{"formula": "rhombohedral Cd6P3As", "sg": "R-3m", "xc": "PBE+D3(BJ)", "remark": "doubtful", "DOS within ~0.2 eV of EF [states/eV per atom]": 0.127}
{"formula": "L12 AuAg3", "xc": "optB88-vdW", "DOS within ~0.2 eV of EF [states/eV per atom]": 0.279}
{"formula": "orthorhombic HfZrSi2", "sg": "Pmmm", "xc": "DFT (PBE)", "DOS within ~0.2 eV of EF [states/eV per atom]": 0.464, "avg. Fermi velocity vF [10⁵ m/s]": 4.126}
{"formula": "Co4Ag", "sg": "C2", "case": "+4.5% shear strain between [100] and [010]", "xc": "DFT (PBEsol)", "DOS within ~0.2 eV of EF [states/eV per atom]": 1.014, "degree of spin polarisation around EF [%]": -68.39, "largest local magnetic moment (spin contribution) [μ_B]": 1.681, "strain energy per atom [meV per atom]": 4.915, "shear stress component [GPa]": 2.894}
{"formula": "NiSi2", "sg": "Fm-3m", "case": "at 8 GPa", "xc": "DFT (PBEsol)", "DOS within ~0.2 eV of EF [states/eV per atom]": 0.292, "avg. Fermi velocity vF [10⁵ m/s]": 6.273}
{"formula": "rhombohedral CoAl", "sg": "R-3m", "xc": "DFT (PBE)", "DOS within ~0.2 eV of EF [states/eV per atom]": 0.880, "avg. Fermi velocity vF [10⁵ m/s]": 3.515, "degree of spin polarisation around EF [%]": -27.25, "largest local magnetic moment (spin contribution) [μ_B]": 0.654}
{"formula": "tetragonal Cu2AlTi", "sg": "P4mm", "xc": "r2SCAN meta-GGA", "DOS within ~0.2 eV of EF [states/eV per atom]": 0.580, "avg. Fermi velocity vF [10⁵ m/s]": 3.919}
{"formula": "monoclinic Ti3HfSi2Ge2", "sg": "Pm", "case": "uniaxially strained by -1.2% along [100]", "xc": "r2SCAN meta-GGA", "DOS within ~0.2 eV of EF [states/eV per atom]": 0.260, "strain energy per atom [meV per atom]": 1.896, "uniaxial tensile stress (negative in compression) [GPa]": -3.194}